{"compound": "Ag₂Au₆Al", "space_group": "Immm", "method": "r²SCAN+SOC", "electronic DOS in a window of about ±0.4 eV centered on the Fermi energy [states/eV per atom]": 0.299}
{"compound": "Ti₃VPdSi₃", "space_group": "Pm", "method": "HSE06", "electronic DOS in a window of about ±0.4 eV centered on the Fermi energy [states/eV per atom]": 0.643}
{"compound": "Pt₇Ge", "space_group": "Fm3̄m", "method": "rVV10", "electronic DOS in a window of about ±0.4 eV centered on the Fermi energy [states/eV per atom]": 0.965}
{"compound": "ordered Hf₀.₅Zr₀.₅TaGe", "space_group": "I4mm", "system": "vanadium substitutional on tantalum, 1 out of 10", "method": "HSE06", "electronic DOS in a window of about ±0.4 eV centered on the Fermi energy [states/eV per atom]": 0.360}
{"compound": "Ti₃NbAl₈", "space_group": "Cm", "method": "PBEsol", "electronic DOS in a window of about ±0.4 eV centered on the Fermi energy [states/eV per atom]": 0.449, "E_mix (ref. TiAl₂ and NbAl₂, both Cmmm) [meV atom⁻¹]": -6.010}
{"compound": "ordered CuTe₀.₅S₀.₅", "space_group": "P2₁", "method": "r2SCAN", "electronic DOS in a window of about ±0.4 eV centered on the Fermi energy [states/eV per atom]": 0.246}
{"compound": "TiTa₃V₈", "space_group": "P3m1", "method": "r²SCAN+SOC", "electronic DOS in a window of about ±0.4 eV centered on the Fermi energy [states/eV per atom]": 1.196}
{"compound": "Hf₂Si", "space_group": "I4/mcm", "system": "chromium substitutional on hafnium, 1 out of 16", "method": "r2SCAN", "electronic DOS in a window of about ±0.4 eV centered on the Fermi energy [states/eV per atom]": 0.438}
{"compound": "MnAsSe4", "system": "sheet", "method": "PBEsol", "electronic DOS in a window of about ±0.4 eV centered on the Fermi energy [states/eV per atom]": 0.354, "spin polarization near the Fermi level [%]": 0.15, "maximum site-projected spin moment [μ_B]": 2.576}
{"compound": "Ca₅Ag", "space_group": "C2/m", "system": "neutral calcium vacancy (12-fold site), cell size N_atoms = 36", "method": "r2SCAN", "electronic DOS in a window of about ±0.4 eV centered on the Fermi energy [states/eV per atom]": 1.007}
{"compound": "Ca₂PtZn₃Ga₄", "space_group": "P4̄m2", "system": "zirconium substitutional on calcium, 1 out of 8", "method": "N12", "electronic DOS in a window of about ±0.4 eV centered on the Fermi energy [states/eV per atom]": 0.410}
{"compound": "Fe5Pt5Pd2", "space_group": "C2/m", "method": "MS1", "electronic DOS in a window of about ±0.4 eV centered on the Fermi energy [states/eV per atom]": 0.717, "spin polarization near the Fermi level [%]": -35.88, "maximum site-projected spin moment [μ_B]": 3.225}
{"compound": "Zr₅AgSn₃", "space_group": "P6₃/mcm", "method": "PBEsol", "electronic DOS in a window of about ±0.4 eV centered on the Fermi energy [states/eV per atom]": 0.722, "Voigt–Reuss–Hill shear modulus [GPa]": 61.61, "E_VRH [GPa]": 157.7, "elastic stiffness coefficient c11 [GPa]": 216.9, "elastic stiffness coefficient c12 [GPa]": 89.64, "elastic stiffness coefficient c13 [GPa]": 60.31}
{"compound": "Y4As3Te", "space_group": "Pmmm", "system": "P substituting for Te, 1 in 4", "method": "LDA", "electronic DOS in a window of about ±0.4 eV centered on the Fermi energy [states/eV per atom]": 0.210}
{"compound": "Mn2FeNiGe2", "space_group": "Amm2", "method": "r2SCAN", "electronic DOS in a window of about ±0.4 eV centered on the Fermi energy [states/eV per atom]": 0.517, "spin polarization near the Fermi level [%]": -22.99, "maximum site-projected spin moment [μ_B]": 3.605}
{"compound": "Ti₃AlC", "space_group": "R3̄m", "system": "rhenium substitutional on aluminum, 1 out of 7", "method": "r2SCAN", "electronic DOS in a window of about ±0.4 eV centered on the Fermi energy [states/eV per atom]": 0.561}
{"compound": "ScRhPt₂", "space_group": "P4/mmm", "system": "magnesium substitutional on scandium, 1 out of 8", "method": "r²SCAN+SOC", "electronic DOS in a window of about ±0.4 eV centered on the Fermi energy [states/eV per atom]": 0.759}
{"compound": "Ba2Ga3Al", "space_group": "Fmmm", "system": "K substituting for Ba (next to 4 Al and 8 Ga), 1 in 8", "method": "HSE06", "electronic DOS in a window of about ±0.4 eV centered on the Fermi energy [states/eV per atom]": 0.465}
{"compound": "TiTaAl2", "space_group": "P4/mmm", "system": "neutral Al vacancy, 32-atom cell", "method": "PBEsol", "electronic DOS in a window of about ±0.4 eV centered on the Fermi energy [states/eV per atom]": 0.663}
{"compound": "Zr₃Ti₃CoSe₂", "space_group": "P31m", "system": "neutral antisite cobalt on the zirconium sublattice, cell size N_atoms = 27", "method": "HSE06", "electronic DOS in a window of about ±0.4 eV centered on the Fermi energy [states/eV per atom]": 0.548}
{"compound": "ErIr₂Si₂", "space_group": "I4/mmm", "system": "rhodium substitutional on iridium, 25% Rh doping", "method": "HSE06", "electronic DOS in a window of about ±0.4 eV centered on the Fermi energy [states/eV per atom]": 0.253, "spin polarization near the Fermi level [%]": 1.51, "M_tot per cell [μ_B]": 6.007, "maximum site-projected spin moment [μ_B]": 3.010}
{"compound": "HfPdCu", "space_group": "P4/nmm", "system": "neutral Cu vacancy, 24-atom cell", "method": "HSE12s", "electronic DOS in a window of about ±0.4 eV centered on the Fermi energy [states/eV per atom]": 0.305}
{"compound": "AgCu₂AuSn₂", "space_group": "C2/c", "system": "magnesium substitutional on silver, 1 out of 6", "method": "rVV10", "electronic DOS in a window of about ±0.4 eV centered on the Fermi energy [states/eV per atom]": 0.339}
{"compound": "PuH₃", "space_group": "P6₃/mmc", "system": "lanthanum substitutional on plutonium, 1 out of 6", "method": "PBEsol", "electronic DOS in a window of about ±0.4 eV centered on the Fermi energy [states/eV per atom]": 1.100, "spin polarization near the Fermi level [%]": 96.46, "M_tot per cell [μ_B]": 24.77, "maximum site-projected spin moment [μ_B]": 3.988}